rhombohedral CrSbF6 in R-3, No. 148 / r²SCAN+rVV10 / directionally averaged hole effective mass (harmonic mean) 3.056 m_e / largest local spin magnetic moment μ_spin 2.551 μ_B
RaIn2H6 in R3m / GGA-PBEsol (remark: doubtful) / directionally averaged hole effective mass (harmonic mean) 0.968 m_e
rhombohedral CAl4Cl6O in R3m, No. 160 / r²SCAN+D3(BJ)-ATM (remark: doubtful) / directionally averaged hole effective mass (harmonic mean) 1.513 m_e
orthorhombic CuNCO in Cmcm, No. 63 / LDA / directionally averaged hole effective mass (harmonic mean) 0.986 m_e / G_Hill 16.76 GPa / Young's modulus (Voigt–Reuss–Hill average) 43.72 GPa / highest phonon frequency at q = 0 for the cell used in the calculation 2154 cm-1 / VRH Poisson's ratio 0.304
orthorhombic AlGa4In2P7 in Imm2, No. 44 / LDA / directionally averaged hole effective mass (harmonic mean) 0.217 m_e
rhombohedral Ca3SrBa2As6 in R32, No. 155 / HISS / directionally averaged hole effective mass (harmonic mean) 0.617 m_e / mixing enthalpy with respect to P-6m2 BaCaAs2 and P-6m2 SrCaAs2 6.400 meV per atom
SrSiAsP in I212121 / HISS / directionally averaged hole effective mass (harmonic mean) 0.353 m_e / G_Hill 24.26 GPa / Young's modulus (Voigt–Reuss–Hill average) 63.80 GPa / highest phonon frequency at q = 0 for the cell used in the calculation 506.6 cm-1 / mixing enthalpy with respect to I-42d SrSiAs2 and I-42d SrSiP2 6.533 meV per atom / VRH Poisson's ratio 0.315
triclinic Zn4Hg4Se7S in P1, No. 1 / r²SCAN / directionally averaged hole effective mass (harmonic mean) 0.164 m_e / highest phonon frequency at q = 0 for the cell used in the calculation 299.7 cm-1 / mixing enthalpy with respect to Pna21 HgZnS2 and Pna21 HgZnSe2 1.479 meV per atom
triclinic Ti2Hf2Se5S3 in P1, No. 1 / HISS / directionally averaged hole effective mass (harmonic mean) 0.265 m_e
K2AuLiS2 in C2/m / EV93 / directionally averaged hole effective mass (harmonic mean) 1.739 m_e
monoclinic Pt2HfS2Se4 in C2/m, No. 12 / rVV10 / directionally averaged hole effective mass (harmonic mean) 0.609 m_e
rhombohedral PbSrSe2 in R-3m, No. 166 / GGA-PBEsol / directionally averaged hole effective mass (harmonic mean) 0.319 m_e
tetragonal Na2PH in I4mm, No. 107 / mTASK / directionally averaged hole effective mass (harmonic mean) 1.131 m_e
triclinic GaCsTe2 in P-1, No. 2 / WC / directionally averaged hole effective mass (harmonic mean) 0.818 m_e
trigonal ZrCdSeO6 in P312, No. 149 / LAK / directionally averaged hole effective mass (harmonic mean) 2.886 m_e
cubic Mg3CaSe4 in Pm-3m, No. 221 / r²SCAN / directionally averaged hole effective mass (harmonic mean) 0.386 m_e / highest phonon frequency at q = 0 for the cell used in the calculation 271.8 cm-1 / mixing enthalpy with respect to Fm-3m MgSe and Fm-3m CaSe 58.26 meV per atom
orthorhombic Ga2B3P5 in Imm2, No. 44 / SCAN / directionally averaged hole effective mass (harmonic mean) 0.351 m_e
Cs2TeI4 in I4/mmm / r²SCAN+D4 / directionally averaged hole effective mass (harmonic mean) 4.071 m_e
CsK2Ac3Te6 in C2/m / HISS+SOC / directionally averaged hole effective mass (harmonic mean) 0.427 m_e / mixing enthalpy with respect to R-3m CsAcTe2 and R-3m KAcTe2 9.698 meV per atom
monoclinic InAl3PAsSb2 in Cm, No. 8 / r²SCAN / directionally averaged hole effective mass (harmonic mean) 0.204 m_e / highest phonon frequency at q = 0 for the cell used in the calculation 388.1 cm-1 / mixing enthalpy with respect to I-42m In4PAsSb2 and I-42m Al4PAsSb2 2.679 meV per atom
monoclinic AlRbTe2 in C2/c, No. 15 / mBEEF (remark: doubtful: it relaxed to a cell whose proportions differ from the given one's by over 8%) / directionally averaged hole effective mass (harmonic mean) 1.188 m_e
HfMn2O6 in P-31m / r²SCAN (remark: not the ground state) / directionally averaged hole effective mass (harmonic mean) 1.568 m_e / largest local spin magnetic moment μ_spin 2.608 μ_B
rhombohedral Sn3PtS8 in R-3m, No. 166 / r²SCAN / directionally averaged hole effective mass (harmonic mean) 1.166 m_e
tetragonal In2GeS in I-42d, No. 122 / HISS+SOC / directionally averaged hole effective mass (harmonic mean) 0.225 m_e